compound	symmetry	method	cell volume per atom [Å3/atom]
B₂CrN₂WZr₂	#38	DFT (r2SCAN)	11
AsO₄W	#12	r2SCAN+rVV10	14